Relaxed structures from a DFT study of a Si vacancy near the interface of nitrided SiO2 on the polar faces of 4H-SiC

They can include metastable forms and reference structures, such as a clean host or a free molecule. Learned potentials proposed many of the starting structures, and made any amorphous part.

A periodic cell (C83H3N13O62Si121, charge +2), relaxed in r2SCAN:
282
Lattice="11.0972 0 0 -0.4268 11.089 0 -0.4669 -0.38 26.8402" pbc="T T T"
C 7.97 0.717 0.557
C 2.008 2.075 0.726
C 3.265 7.301 0.707
C 0.189 7.964 0.692
C 10.112 2.955 0.807
C 6.326 6.524 0.761
N 4.984 1.395 0.944
C 1.197 5.073 0.881
N 8.36 8.802 0.901
N 5.388 9.582 0.877
N 10.526 10.989 0.915
N 7.075 3.622 0.989
N 4.172 4.298 0.994
N 9.232 5.838 1.021
N 2.429 10.268 0.963
Si 9.712 1.154 1.311
Si 5.01 7.865 1.271
Si 1.973 8.568 1.337
Si 10.032 9.305 1.297
Si 7.087 10.025 1.251
Si 1.557 0.344 1.363
Si 6.663 1.917 1.354
Si 3.734 2.604 1.367
Si 0.745 3.345 1.426
Si 8.758 4.15 1.429
Si 5.822 4.789 1.443
Si 2.924 5.527 1.437
Si 8.031 7.091 1.403
Si 4.121 10.773 1.361
Si -0.177 6.266 1.465
C 9.669 1.153 3.234
C 4.976 7.783 3.201
C 1.972 8.518 3.248
C 10.114 9.26 3.226
C 7.113 10.043 3.192
C 1.559 0.401 3.27
C 6.685 1.873 3.261
C 3.685 2.606 3.283
C 0.722 3.352 3.31
C 8.809 4.104 3.309
C 5.832 4.834 3.32
C 2.858 5.572 3.32
C -0.139 6.306 3.328
C 7.962 7.072 3.286
C 4.126 10.746 3.258
Si 8.821 10.502 3.844
Si 6.261 0.151 3.875
Si 3.273 0.879 3.889
Si 0.285 1.628 3.892
Si 8.384 2.369 3.888
Si 5.393 3.098 3.917
Si 2.423 3.837 3.926
Si 10.522 4.582 3.912
Si 7.531 5.346 3.919
Si 4.565 6.076 3.905
Si 1.571 6.806 3.908
Si 9.67 7.561 3.903
Si 6.681 8.312 3.854
Si 3.696 9.017 3.859
Si 0.709 9.767 3.89
C 6.267 0.145 5.785
C 3.289 0.872 5.789
C 0.29 1.639 5.831
C 8.389 2.367 5.791
C 5.378 3.092 5.835
C 10.508 4.606 5.811
C 7.521 5.342 5.807
C 4.558 6.071 5.8
C 1.569 6.812 5.808
C 9.67 7.57 5.798
C 6.679 8.296 5.772
C 3.702 9.01 5.776
C 0.726 9.787 5.82
C 8.826 10.497 5.758
C 2.403 3.838 5.862
Si 1.609 0.429 6.437
Si 9.667 1.12 6.381
Si 6.682 1.864 6.41
Si 3.667 2.568 6.45
Si 0.666 3.384 6.404
Si 8.789 4.107 6.385
Si 5.817 4.827 6.424
Si 2.859 5.582 6.405
Si -0.152 6.344 6.39
Si 7.959 7.068 6.411
Si 4.984 7.79 6.411
Si 2.002 8.536 6.417
Si 10.112 9.291 6.414
Si 7.121 10.008 6.398
Si 4.144 10.725 6.402
C 9.712 1.127 8.261
C 6.692 1.866 8.305
C 8.793 4.122 8.259
C 5.796 4.792 8.317
C 2.859 5.543 8.286
C -0.163 6.347 8.27
C 7.969 7.061 8.308
C 4.989 7.769 8.308
C 2.005 8.529 8.322
C 10.149 9.317 8.313
C 7.139 10.003 8.299
C 4.162 10.707 8.31
C 1.702 0.568 8.384
C 3.537 2.479 8.391
Si 10.009 2.865 8.827
Si 7.987 0.629 8.941
Si 7.102 3.592 8.94
Si 1.147 5.223 8.883
Si 9.244 5.831 8.929
Si 6.257 6.536 8.949
Si 8.426 8.793 8.945
Si -0.069 -0.045 8.973
Si 5.021 1.31 8.969
Si 4.092 4.283 8.989
Si 3.295 7.287 8.967
Si 0.294 8.06 8.959
Si 5.444 9.478 8.951
Si 2.489 10.219 8.988
C 2.383 1.749 9.051
C 2.138 1.993 10.514
C 10.123 2.833 10.652
C 1.179 5.091 10.704
C 8.013 0.628 10.826
C 5.029 1.342 10.838
C 7.157 3.588 10.822
C 9.281 5.801 10.819
C 6.288 6.535 10.839
C 8.432 8.775 10.834
C 5.436 9.471 10.848
C -0.089 -0.105 10.851
C 4.165 4.319 10.868
C 3.295 7.256 10.861
C 0.297 8.01 10.856
C 2.456 10.204 10.872
Si 0.786 3.294 11.037
Si 9.731 1.133 11.43
Si 3.752 2.587 11.445
Si 8.887 4.066 11.419
Si 8.001 7.045 11.441
Si 1.613 0.357 11.49
Si 6.732 1.864 11.454
Si 5.891 4.817 11.49
Si 2.868 5.53 11.493
Si -0.118 6.27 11.482
Si 5.006 7.739 11.506
Si 2.002 8.473 11.504
Si 10.131 9.267 11.49
Si 7.141 9.99 11.468
Si 4.172 10.705 11.488
C 0.817 3.257 12.771
C 9.755 1.162 13.316
C 6.714 1.87 13.311
C 3.714 2.58 13.34
C 8.941 4.028 13.32
C 8.021 7.043 13.298
C 7.136 9.996 13.347
C 5.933 4.815 13.39
C 2.845 5.482 13.411
C -0.096 6.225 13.414
C 4.991 7.706 13.418
C 1.993 8.463 13.374
C 10.137 9.296 13.386
C 4.168 10.691 13.362
C 1.628 0.396 13.463
Si 2.249 3.708 13.846
Si -0.325 4.347 13.819
Si 0.395 1.811 13.852
Si 8.438 2.346 13.924
Si 7.698 5.313 13.921
Si 3.708 8.963 13.944
Si 6.285 0.147 13.966
Si 3.365 0.866 14.006
Si 5.453 3.112 13.993
Si 9.699 7.563 13.963
Si 6.724 8.247 13.984
Si 8.83 10.541 13.952
Si 4.577 5.945 14.059
Si 1.591 6.71 14.092
Si 0.743 9.717 14.077
C 0.762 3.283 15.109
O 7.999 5.418 15.526
H 6.734 8.24 15.463
O 3.66 0.961 15.623
O 8.423 2.19 15.558
O 3.507 8.929 15.56
O 8.584 10.746 15.578
N 6.329 0.409 15.698
N 5.384 3.095 15.743
O 4.557 5.664 15.688
N 9.531 7.755 15.665
N 0.759 9.413 15.815
N 1.655 6.776 15.858
Si 7.953 0.759 16.21
H 0.72 3.279 16.196
Si 5.075 1.457 16.306
Si 2.155 8.419 16.309
Si 9.02 6.293 16.437
Si 5.023 4.489 16.741
O 10.396 5.421 16.684
Si -0.604 8.765 16.707
Si 0.638 6.236 17.192
O 6.141 5.174 17.697
O 8.244 6.753 17.743
O 0.053 7.669 17.715
O 7.941 0.882 17.782
O 3.924 3.921 17.825
O 2.614 8.388 17.828
O 9.779 9.681 17.825
O 4.921 1.517 17.915
Si 6.89 6.349 18.524
O 1.176 5.642 18.618
O 5.976 7.68 18.676
O 0.277 0.643 18.833
Si 3.997 2.583 18.762
O 2.518 1.972 18.946
Si 10.015 10.457 19.228
Si 7.627 0.379 19.286
O 6.024 10.346 19.301
O 2.073 10.405 19.342
Si 2.48 8.842 19.366
Si 1.727 0.725 19.564
Si 5.548 8.839 19.733
O 8.997 -0.28 19.787
O 7.446 5.811 19.931
Si 0.692 6.365 20.039
O 3.96 8.77 19.994
O 10.151 6.208 20.118
O 1.438 7.827 20.093
O 7.421 1.723 20.151
O 4.616 2.806 20.224
O -0.372 9.798 20.566
Si 8.81 5.516 20.757
O 8.927 3.89 20.866
O 6.251 8.46 21.129
O 1.442 0.844 21.168
Si 7.917 2.711 21.351
O 1.2 5.648 21.404
Si 5.12 2.621 21.749
Si 0.214 10.668 21.833
O 6.541 3.386 21.904
O 5.42 1.076 22.16
O 8.567 6.133 22.222
O 7.59 10.443 22.172
O 8.646 1.851 22.52
Si 6.606 9.214 22.498
O 10.528 0.06 22.767
O 3.98 3.132 22.762
O 1.252 9.899 22.815
Si 8.974 0.34 23.007
Si 1.295 5.782 23.007
O 5.299 9.804 23.24
O 7.335 8.171 23.45
Si 5.268 0.23 23.531
Si 7.72 6.616 23.488
O 2.358 6.915 23.458
O 1.819 4.372 23.572
O 6.381 5.72 23.672
O -0.097 6.142 23.741
O 3.711 0.216 23.891
Si 3.18 3.667 24.047
Si 2.023 10.353 24.172
O 8.634 0.029 24.583
O 6.131 0.859 24.779
O 4.19 4.686 24.801
Si 5.289 5.865 24.841
O 8.622 6.537 24.811
O 4.58 7.325 24.758
Si 2.979 7.524 24.809
O 2.546 9.055 24.962
O 1.495 0.133 25.144
O 2.647 2.538 25.086
Si 10.115 6.064 25.089
O -0.067 2.168 25.22
O 8.249 2.386 25.364
Si 7.592 0.876 25.502
O 9.978 4.485 25.48
Si 1.414 1.66 25.676
Si 9.72 2.926 25.817
O 2.494 6.7 26.14
O -0.308 7.158 26.13
O 6.131 5.846 26.223
H 0.777 4.699 26.63

A periodic cell (C83H3N13O62Si121, charge +2), relaxed in r2SCAN:
282
Lattice="11.0972 0 0 -0.4268 11.089 0 -0.4669 -0.38 26.8402" pbc="T T T"
C 7.976 0.708 0.544
C 2.017 2.066 0.71
C 3.277 7.297 0.691
C 0.2 7.955 0.687
C 10.12 2.946 0.795
C 6.336 6.52 0.757
N 4.997 1.385 0.924
C 1.207 5.066 0.866
N 8.368 8.792 0.896
N 5.399 9.574 0.866
N 2.441 10.257 0.943
N 10.533 10.977 0.901
N 7.088 3.614 0.981
N 4.186 4.292 0.978
N 9.243 5.829 1.018
Si 7.096 10.016 1.244
Si 1.567 0.332 1.343
Si 9.716 1.143 1.295
Si 6.673 1.908 1.343
Si 3.748 2.596 1.344
Si 5.021 7.859 1.266
Si 1.984 8.559 1.325
Si 10.039 9.295 1.29
Si 4.132 10.764 1.346
Si 0.754 3.338 1.41
Si 8.77 4.141 1.426
Si 5.835 4.783 1.433
Si 2.937 5.526 1.416
Si 8.042 7.082 1.403
Si -0.166 6.256 1.463
C 1.568 0.388 3.246
C 9.669 1.14 3.211
C 6.696 1.864 3.248
C 4.987 7.78 3.195
C 1.983 8.51 3.235
C 10.12 9.247 3.219
C 7.12 10.034 3.185
C 4.135 10.739 3.244
C 3.701 2.599 3.255
C 0.736 3.341 3.289
C 8.824 4.093 3.307
C 5.847 4.831 3.311
C 2.874 5.576 3.293
C -0.127 6.294 3.326
C 7.974 7.062 3.287
Si 8.827 10.491 3.836
Si 6.268 0.144 3.868
Si 3.28 0.874 3.864
Si 0.284 1.611 3.856
Si 8.393 2.358 3.882
Si 5.409 3.094 3.892
Si 2.445 3.843 3.885
Si 10.54 4.566 3.914
Si 7.548 5.334 3.921
Si 4.577 6.072 3.895
Si 1.584 6.8 3.901
Si 9.683 7.546 3.905
Si 6.692 8.303 3.852
Si 3.704 9.012 3.851
Si 0.715 9.754 3.867
C 6.266 0.141 5.779
C 3.283 0.878 5.774
C 0.281 1.616 5.763
C 8.391 2.355 5.787
C 5.402 3.095 5.812
C 2.437 3.852 5.783
C 10.547 4.57 5.819
C 7.548 5.325 5.814
C 4.575 6.072 5.791
C 1.582 6.811 5.802
C 9.687 7.546 5.804
C 6.69 8.286 5.771
C 3.707 9.012 5.77
C 0.724 9.766 5.797
C 8.827 10.484 5.753
Si 0.739 3.33 6.346
Si 1.577 0.413 6.354
Si 9.665 1.111 6.375
Si 6.684 1.859 6.412
Si 3.684 2.6 6.365
Si 8.823 4.083 6.401
Si 5.836 4.828 6.419
Si 2.873 5.588 6.396
Si -0.128 6.314 6.405
Si 7.973 7.055 6.415
Si 4.991 7.792 6.408
Si 2.007 8.536 6.418
Si 10.112 9.274 6.41
Si 7.12 10 6.396
Si 4.139 10.729 6.395
C 1.634 0.642 8.331
C 9.657 1.104 8.265
C 6.642 1.87 8.31
C 3.462 2.543 8.338
C 0.894 3.186 8.31
C 8.852 4.075 8.28
C 5.81 4.791 8.317
C 2.877 5.596 8.285
C -0.117 6.286 8.288
C 7.982 7.045 8.317
C 4.99 7.783 8.308
C 1.996 8.577 8.325
C 10.149 9.301 8.313
C 7.122 9.997 8.3
C 4.139 10.728 8.303
C 1.997 2.123 8.463
Si 10.119 2.8 8.842
Si -0.103 -0.03 8.935
Si 7.948 0.63 8.933
Si 4.916 1.356 8.937
Si 7.122 3.583 8.932
Si 4.071 4.314 8.947
Si 1.204 5.074 8.867
Si 9.273 5.802 8.927
Si 6.256 6.539 8.945
Si 0.302 8.032 8.948
Si 8.42 8.79 8.941
Si 5.422 9.494 8.947
Si 3.286 7.319 8.955
Si 2.438 10.319 8.955
C 10.101 2.825 10.695
C 1.177 5.096 10.732
C -0.061 -0.048 10.848
C 7.984 0.635 10.832
C 4.96 1.358 10.835
C 7.137 3.589 10.826
C 9.274 5.8 10.829
C 6.265 6.531 10.841
C 8.429 8.791 10.836
C 4.099 4.282 10.861
C 3.279 7.274 10.864
C 0.288 8.02 10.856
C 5.42 9.48 10.851
C 2.432 10.261 10.869
Si 0.679 3.388 11.159
Si 9.708 1.142 11.45
Si 8.859 4.072 11.436
Si 7.99 7.049 11.439
Si 6.696 1.875 11.452
Si 3.705 2.556 11.545
Si 5.859 4.804 11.487
Si 2.846 5.543 11.506
Si -0.129 6.285 11.49
Si 4.989 7.747 11.506
Si 1.984 8.498 11.5
Si 10.137 9.289 11.486
Si 7.125 9.997 11.468
Si 4.155 10.713 11.486
Si 1.634 0.39 11.598
C 0.797 3.266 12.859
C 9.736 1.164 13.337
C 6.688 1.876 13.315
C 8.918 4.036 13.343
C 8.005 7.052 13.299
C 3.694 2.594 13.42
C 5.91 4.819 13.394
C 2.83 5.494 13.431
C -0.113 6.237 13.431
C 4.975 7.714 13.423
C 1.976 8.48 13.376
C 10.125 9.308 13.389
C 7.119 10.002 13.352
C 4.147 10.705 13.371
C 1.608 0.406 13.542
Si 0.363 1.817 13.921
Si 8.414 2.349 13.935
Si 2.232 3.732 13.916
Si -0.362 4.374 13.882
Si 7.675 5.326 13.927
Si 3.693 8.971 13.95
Si 6.269 0.151 13.973
Si 5.449 3.122 14.023
Si 9.681 7.575 13.966
Si 6.707 8.255 13.987
Si 8.812 10.544 13.961
Si 3.355 0.867 14.064
Si 4.562 5.955 14.07
Si 1.576 6.726 14.101
Si 0.724 9.717 14.102
C 0.731 3.3 15.176
O 7.971 5.437 15.533
H 6.72 8.245 15.466
O 8.406 2.189 15.568
O 3.489 8.936 15.566
O 8.575 10.742 15.589
N 6.322 0.409 15.707
O 3.661 0.955 15.675
O 4.551 5.665 15.699
N 9.511 7.769 15.669
N 5.395 3.099 15.769
N 0.743 9.414 15.834
N 1.641 6.785 15.867
Si 7.945 0.755 16.221
Si 5.084 1.461 16.336
H 0.682 3.301 16.263
Si 2.144 8.425 16.323
Si 8.999 6.308 16.441
O 10.377 5.433 16.681
Si -0.624 8.77 16.72
Si 5.021 4.496 16.759
Si 0.621 6.243 17.197
O 6.137 5.181 17.714
O 0.033 7.672 17.726
O 7.934 0.879 17.792
O 3.918 3.925 17.835
O 8.236 6.764 17.754
O 2.607 8.393 17.84
O 9.756 9.685 17.835
O 4.937 1.528 17.943
Si 6.886 6.356 18.54
O 1.166 5.644 18.616
O 5.971 7.684 18.686
O 0.29 0.639 18.823
Si 4.002 2.593 18.78
O 2.526 1.974 18.963
Si 10.016 10.466 19.232
Si 7.628 0.389 19.302
O 6.032 10.346 19.323
Si 2.481 8.843 19.379
O 2.082 10.408 19.36
Si 1.73 0.727 19.572
Si 5.549 8.84 19.748
O 9.009 -0.247 19.803
O 7.445 5.813 19.942
Si 0.69 6.364 20.043
O 3.96 8.77 20.006
O 10.149 6.212 20.12
O 1.439 7.824 20.1
O 7.417 1.739 20.154
O 4.624 2.833 20.236
O -0.37 9.796 20.561
Si 8.812 5.522 20.765
O 8.933 3.896 20.878
O 6.25 8.447 21.141
O 1.427 0.848 21.171
Si 7.924 2.715 21.359
O 1.2 5.639 21.401
Si 5.13 2.628 21.758
Si 0.212 10.662 21.832
O 6.553 3.389 21.922
O 5.428 1.079 22.151
O 8.575 6.15 22.226
O 7.584 10.44 22.168
O 8.66 1.843 22.514
Si 6.603 9.21 22.506
O 10.526 0.037 22.772
O 3.987 3.131 22.767
O 1.261 9.893 22.802
Si 8.974 0.33 23.005
Si 1.3 5.782 23.004
O 5.292 9.805 23.237
O 2.361 6.92 23.444
Si 5.268 0.235 23.523
Si 7.725 6.622 23.495
O 7.332 8.175 23.465
O 1.827 4.376 23.573
O 6.391 5.716 23.669
O -0.093 6.14 23.736
O 3.71 0.228 23.872
Si 3.186 3.668 24.05
Si 2.031 10.355 24.158
O 8.631 0.019 24.578
O 4.59 7.323 24.738
O 6.132 0.86 24.771
O 4.198 4.685 24.803
Si 5.298 5.864 24.836
O 8.63 6.541 24.815
Si 2.991 7.528 24.793
O 2.567 9.061 24.944
O 1.497 0.13 25.128
O 2.651 2.536 25.081
Si 10.122 6.06 25.086
O -0.064 2.163 25.206
O 8.253 2.378 25.352
Si 7.592 0.87 25.496
O 9.979 4.479 25.468
Si 1.416 1.655 25.665
Si 9.723 2.919 25.806
O 2.505 6.707 26.122
O -0.296 7.149 26.126
O 6.141 5.851 26.216
H 0.781 4.696 26.615

A periodic cell (C83H3N13O62Si121, charge +1, net moment 1 μB), relaxed in r2SCAN:
282
Lattice="11.0972 0 0 -0.4268 11.089 0 -0.4669 -0.38 26.8402" pbc="T T T"
C 7.97 0.717 0.558
C 2.008 2.075 0.729
C 3.265 7.301 0.711
C 0.189 7.963 0.694
C 10.111 2.955 0.809
C 6.323 6.526 0.764
N 4.983 1.395 0.945
C 1.196 5.072 0.881
N 8.359 8.802 0.901
N 5.386 9.582 0.879
N 10.526 10.989 0.915
N 7.075 3.622 0.986
N 4.171 4.298 0.993
N 9.231 5.838 1.018
N 2.428 10.268 0.963
Si 9.712 1.153 1.319
Si 5.009 7.865 1.281
Si 1.972 8.568 1.343
Si 10.031 9.305 1.304
Si 7.086 10.024 1.259
Si 1.557 0.343 1.374
Si 6.661 1.918 1.361
Si 3.734 2.604 1.378
Si 0.745 3.346 1.434
Si 8.757 4.151 1.435
Si 5.821 4.788 1.448
Si 2.923 5.526 1.443
Si 8.03 7.091 1.408
Si 4.12 10.773 1.371
Si -0.178 6.265 1.471
C 9.669 1.153 3.235
C 4.975 7.783 3.204
C 1.971 8.517 3.248
C 10.114 9.259 3.226
C 7.113 10.044 3.193
C 1.558 0.401 3.274
C 6.685 1.873 3.26
C 3.684 2.607 3.286
C 0.721 3.352 3.311
C 8.809 4.104 3.309
C 5.831 4.835 3.32
C 2.857 5.571 3.321
C -0.14 6.306 3.328
C 7.961 7.072 3.286
C 4.124 10.747 3.262
Si 8.821 10.502 3.85
Si 6.26 0.152 3.883
Si 3.271 0.881 3.906
Si 0.285 1.63 3.905
Si 8.384 2.368 3.894
Si 5.394 3.098 3.924
Si 2.42 3.836 3.94
Si 10.523 4.58 3.92
Si 7.53 5.345 3.923
Si 4.563 6.074 3.911
Si 1.571 6.805 3.914
Si 9.669 7.56 3.907
Si 6.68 8.312 3.86
Si 3.695 9.017 3.868
Si 0.708 9.766 3.898
C 6.267 0.145 5.785
C 3.285 0.875 5.798
C 0.29 1.64 5.832
C 8.39 2.367 5.79
C 5.383 3.092 5.832
C 10.508 4.605 5.811
C 7.521 5.342 5.806
C 4.557 6.069 5.801
C 1.568 6.81 5.807
C 9.669 7.569 5.797
C 6.678 8.295 5.772
C 3.701 9.01 5.777
C 0.725 9.781 5.817
C 8.826 10.497 5.758
C 2.4 3.836 5.864
Si 9.67 1.122 6.388
Si 6.685 1.864 6.42
Si 0.663 3.384 6.437
Si 8.79 4.108 6.389
Si 5.818 4.825 6.429
Si 2.856 5.578 6.412
Si -0.153 6.342 6.393
Si 7.959 7.068 6.414
Si 4.982 7.789 6.416
Si 2.002 8.533 6.427
Si 10.113 9.289 6.418
Si 7.12 10.008 6.404
Si 4.141 10.728 6.415
Si 1.602 0.423 6.46
Si 3.672 2.574 6.473
C 9.714 1.126 8.262
C 6.707 1.858 8.307
C 8.794 4.122 8.26
C 5.8 4.793 8.316
C 2.859 5.54 8.287
C -0.164 6.345 8.27
C 7.969 7.061 8.308
C 4.99 7.766 8.309
C 2.013 8.514 8.323
C 10.148 9.312 8.311
C 7.141 10.001 8.299
C 4.165 10.704 8.31
C 1.703 0.508 8.375
C 3.598 2.479 8.384
Si 10.016 2.865 8.823
Si 7.992 0.632 8.937
Si 7.103 3.585 8.937
Si 1.147 5.217 8.882
Si 9.244 5.83 8.927
Si 6.256 6.533 8.947
Si 8.428 8.793 8.943
Si 5.439 9.482 8.949
Si -0.053 -0.041 8.956
Si 5.007 1.329 8.954
C 2.383 1.749 9.045
Si 4.089 4.264 8.972
Si 3.292 7.281 8.963
Si 0.301 8.059 8.956
Si 2.47 10.233 8.971
C 2.115 2.015 10.535
C 10.117 2.84 10.651
C 1.172 5.096 10.704
C -0.083 -0.099 10.843
C 8.013 0.628 10.825
C 5.026 1.341 10.837
C 7.153 3.587 10.821
C 9.279 5.803 10.818
C 6.286 6.534 10.838
C 8.433 8.777 10.832
C 5.437 9.47 10.848
C 4.158 4.312 10.862
C 3.294 7.255 10.86
C 0.296 8.013 10.854
C 2.456 10.205 10.87
Si 0.792 3.286 11.034
Si 9.734 1.136 11.419
Si 6.724 1.861 11.446
Si 3.734 2.572 11.439
Si 8.884 4.065 11.412
Si 7.999 7.046 11.436
Si 1.627 0.376 11.481
Si 5.881 4.812 11.48
Si 2.866 5.526 11.483
Si -0.117 6.272 11.475
Si 5.003 7.74 11.499
Si 2.004 8.481 11.496
Si 10.135 9.276 11.479
Si 7.14 9.992 11.461
Si 4.168 10.708 11.476
C 0.804 3.27 12.774
C 9.752 1.165 13.311
C 6.712 1.871 13.309
C 3.713 2.584 13.346
C 8.935 4.032 13.319
C 8.019 7.045 13.296
C 7.135 9.998 13.345
C 5.929 4.816 13.387
C 2.842 5.484 13.409
C -0.1 6.23 13.414
C 4.989 7.707 13.416
C 1.99 8.466 13.373
C 10.135 9.3 13.383
C 4.165 10.694 13.36
C 1.625 0.398 13.471
Si 0.393 1.817 13.848
Si 2.244 3.71 13.843
Si -0.329 4.349 13.818
Si 8.435 2.348 13.916
Si 7.693 5.314 13.914
Si 3.706 8.967 13.938
Si 8.83 10.546 13.944
Si 6.282 0.148 13.957
Si 3.362 0.869 14.005
Si 5.447 3.112 13.986
Si 9.698 7.567 13.953
Si 6.721 8.25 13.977
Si 4.573 5.946 14.05
Si 1.589 6.713 14.083
Si 0.742 9.726 14.07
C 0.757 3.288 15.113
O 7.992 5.421 15.523
H 6.734 8.241 15.457
O 3.66 0.959 15.628
O 8.421 2.192 15.554
O 3.506 8.928 15.559
O 8.586 10.747 15.575
N 6.329 0.408 15.696
N 5.387 3.095 15.743
O 4.556 5.666 15.686
N 9.53 7.756 15.661
N 0.755 9.417 15.815
N 1.651 6.78 15.858
Si 7.953 0.76 16.199
H 0.72 3.28 16.2
Si 5.077 1.458 16.3
Si 2.151 8.424 16.299
Si 9.017 6.295 16.428
Si 5.023 4.488 16.732
O 10.391 5.422 16.691
Si -0.606 8.765 16.7
Si 0.634 6.24 17.185
O 6.137 5.173 17.699
O 8.246 6.751 17.74
O 0.048 7.671 17.718
O 7.944 0.879 17.776
O 3.926 3.923 17.825
O 2.605 8.406 17.825
O 9.772 9.676 17.826
O 4.923 1.517 17.913
Si 6.892 6.347 18.517
O 1.174 5.647 18.616
O 5.982 7.68 18.675
O 0.289 0.636 18.823
Si 4.002 2.584 18.756
O 2.522 1.977 18.955
Si 10.018 10.458 19.221
Si 7.633 0.385 19.279
O 6.034 10.345 19.308
Si 2.482 8.845 19.363
O 2.086 10.412 19.369
Si 1.73 0.729 19.567
Si 5.553 8.838 19.73
O 9.007 -0.26 19.788
O 7.445 5.809 19.928
Si 0.691 6.37 20.034
O 3.964 8.765 19.988
O 7.42 1.729 20.145
O 10.149 6.213 20.119
O 1.441 7.83 20.093
O 4.621 2.809 20.222
O -0.372 9.8 20.563
Si 8.809 5.52 20.754
O 8.928 3.893 20.869
O 6.248 8.455 21.131
O 1.425 0.855 21.167
Si 7.918 2.711 21.347
O 1.196 5.653 21.401
Si 5.121 2.621 21.746
Si 0.209 10.671 21.831
O 6.544 3.386 21.904
O 5.425 1.076 22.157
O 8.563 6.139 22.219
O 7.589 10.439 22.168
O 8.648 1.846 22.512
Si 6.603 9.212 22.498
O 10.524 0.05 22.771
O 3.981 3.128 22.76
O 1.255 9.905 22.809
Si 8.97 0.336 23.007
Si 1.291 5.784 23.005
O 5.298 9.806 23.239
Si 5.269 0.234 23.53
Si 7.719 6.616 23.489
O 2.347 6.921 23.458
O 7.33 8.17 23.452
O 1.822 4.374 23.562
O 6.381 5.717 23.672
O -0.102 6.135 23.74
O 3.711 0.223 23.881
Si 3.179 3.666 24.045
Si 2.024 10.359 24.168
O 8.626 0.024 24.58
O 4.577 7.325 24.737
O 6.131 0.861 24.778
O 4.189 4.686 24.795
Si 5.287 5.867 24.84
O 8.623 6.538 24.809
Si 2.977 7.527 24.807
O 2.552 9.06 24.952
O 1.496 0.137 25.138
O 2.643 2.539 25.081
Si 10.114 6.062 25.094
O -0.067 2.167 25.221
O 8.253 2.38 25.36
Si 7.591 0.873 25.51
O 9.973 4.481 25.476
Si 1.413 1.661 25.684
Si 9.72 2.923 25.824
O 2.499 6.706 26.139
O -0.308 7.157 26.128
O 6.125 5.855 26.221
H 0.777 4.698 26.631
